DFT results

Within DFT (r2SCAN), a (1 0 0)-oriented surface of orthorhombic Ga<sub>3</sub>Co<sub>2</sub>Nd [Cmcm, No. 63] (remark: on the NdGa side of (100), N next to Nd, H to Ga and Nd) is found to have a barrier to splitting adsorbed NH3 in r2SCAN of 0.64 eV, an energy of NH3's fragments side by side in r2SCAN of -1.62 eV and a transition-state energy for splitting NH3 in r2SCAN of -0.241 eV.